Simulation summary

Formula & Symmetry & Case & Method & Cell volume per atom [Å³/atom] \\
\hline
Mg3Hg4Se2Te5 & R3m & at 2 gigapascals & DFT (PBEsol) & 30.6 \\
MnRu4Pb3 & I4/mmm & +0.8% equibiaxial strain in (001) & MACE-MPA-0 (machine-learned potential) & 17.4 \\